First-principles data

formula & space group & case & theory & remark & result \\
\hline
Pt2Au & - & (0001) film, about 14 Å thick ({111} on the underlying cubic axes) & DFT (LDA) & - & density of states within about 0.2 eV of the Fermi level 1.137 states/eV per atom \\
tantalum niobium molybdenum phosphide (TaNbMoP₃) & No. 38 & (010) slab, 9.8 Å film & r²SCAN+SOC & doubtful: the cells may differ in a second way, such as a distortion that only some of them made, so their differences needn't come from the stated change & density of states within about 0.2 eV of the Fermi level 0.537 states/eV per atom \\
rutile MoO₂ & No. 136 & (110) slab, 3.5 Å film & DFT-PBEsol & - & density of states within about 0.2 eV of the Fermi level 0.677 states/eV per atom \\
La5 S1 Se4 & No. 139 & (110) slab, 9.0 Å film & DFT (LDA) & doubtful & density of states within about 0.2 eV of the Fermi level 0.404 states/eV per atom \\
Ni-Au compound NiAu₃ & No. 123 & - & DFT-PBEsol & - & density of states within about 0.2 eV of the Fermi level 0.553 states/eV per atom; mean Fermi velocity 5.296 10⁵ m/s \\
Pd3AuZn & C2/c & - & DFT-PBEsol & - & density of states within about 0.2 eV of the Fermi level 0.502 states/eV per atom \\
calcium palladium antimonide (Ca₂Pd₆Sb) & No. 12 & (100) slab, 14.2 Å film & DFT-r2SCAN & - & density of states within about 0.2 eV of the Fermi level 0.454 states/eV per atom \\
Y-Ni-Ga-Al compound YNi₄GaAl₂ & No. 166 & (11-20) slab, 10.0 Å film & DFT (LDA) & - & density of states within about 0.2 eV of the Fermi level 0.586 states/eV per atom \\
calcium manganese bismuth oxide (Ca₂MnBiO₆) & No. 12 & (010) slab, 8.3 Å film & DFT-r2SCAN & not the ground state & density of states within about 0.2 eV of the Fermi level 0.132 states/eV per atom; spin polarisation near the Fermi level 100 %; largest spin moment on one atom 2.768 μB \\
Al2 Ga1 Hf3 Ni1 Pd2 & No. 38 & (010) slab, 18.2 Å film & DFT-HSE06 & - & density of states within about 0.2 eV of the Fermi level 0.345 states/eV per atom \\
Ca-Mg-Pt-Al compound CaMgPt₂Al & No. 119 & - & DFT-HSE06 & - & density of states within about 0.2 eV of the Fermi level 0.338 states/eV per atom \\
Ca-Sc-Ga compound CaSc₄Ga₅ & No. 123 & - & DFT (LDA) & - & density of states within about 0.2 eV of the Fermi level 0.533 states/eV per atom \\
titanium niobium nitride (Ti₂Nb₃N₅) & No. 139 & (110) slab, 6.5 Å film & HSEsol & - & density of states within about 0.2 eV of the Fermi level 0.404 states/eV per atom \\
Hf2PtGa2 & C2/m & (100) surface, 9.0 Å film & HISS+SOC & - & density of states within about 0.2 eV of the Fermi level 0.512 states/eV per atom \\
Cr-Ir-Rh compound CrIr₂Rh & No. 139 & (100) slab, 3.8 Å film & DFT-r2SCAN & doubtful & density of states within about 0.2 eV of the Fermi level 1.236 states/eV per atom; spin polarisation near the Fermi level 32.31 %; largest spin moment on one atom 2.260 μB \\
Yb-Ir compound YbIr & - & slab model of the (110) surface, about 12 Å thick, with Co for the outermost Ir & MS-B86bl & 4f moments left out & density of states within about 0.2 eV of the Fermi level 0.632 states/eV per atom; spin polarisation near the Fermi level -36.46 %; largest spin moment on one atom 1.939 μB \\
YPt3As & I4mm & (100) surface, 10.0 Å film & DFT-HSE06 & - & density of states within about 0.2 eV of the Fermi level 0.455 states/eV per atom \\
I1 O5 Sr2 & No. 5 & (100) slab, 4.5 Å film & DFT-r2SCAN & - & density of states within about 0.2 eV of the Fermi level 0.340 states/eV per atom \\
La-Co-Ga compound LaCo₂Ga₅ & No. 71 & (100) slab, 7.9 Å film & DFT-HSE06 & - & density of states within about 0.2 eV of the Fermi level 0.539 states/eV per atom \\
TiAuCuIn & F-43m & (110) surface, 4.5 Å film & DFT-PBEsol & - & density of states within about 0.2 eV of the Fermi level 0.909 states/eV per atom \\
Y3Au5 & P-62m & (10-10) surface, 6.3 Å film & DFT-r2SCAN & - & density of states within about 0.2 eV of the Fermi level 0.711 states/eV per atom \\
Mn-Fe compound Mn₃Fe₅ & No. 166 & (11-20) slab, 3.6 Å film & DFT-PBEsol & not the ground state; doubtful & density of states within about 0.2 eV of the Fermi level 2.134 states/eV per atom \\
Ca-Cu-Al compound CaCu₂Al & No. 166 & - & r²SCAN+D3(BJ) & - & density of states within about 0.2 eV of the Fermi level 0.397 states/eV per atom; mean Fermi velocity 7.920 10⁵ m/s \\
Hf-Cu-Zn compound Hf₄CuZn₃ & No. 123 & (110) slab, 4.6 Å film & DFT-PBEsol & doubtful & density of states within about 0.2 eV of the Fermi level 0.996 states/eV per atom \\